Calculations on the interface between Mo2N and GaP(110) with r²SCAN with HSE06 band edges (remark: this method failed its lab check) yield an electron barrier of 1.15 eV and a hole barrier of 1.09 eV.